First-principles data

Within transition-state theory on r2SCAN+rVV10, the reaction PC4H11O3* → PC4H10O2* + HO* at a full inhibitor layer of butylphosphonic acid (bound by BuPO3H2 → PC4H10O3* + ½ H2; 5.4 per nm²) on W (110), bare (1.48 nm² supercell) (remark: this method missed its lab check on layers' densities and losses; an unconfirmed saddle; other bonds change too; the products may lie far above their lowest places; with estimated vibrations) is found to have a decadic logarithm of the reverse reaction rate constant, k in s⁻¹, at 250 °C of 6.8.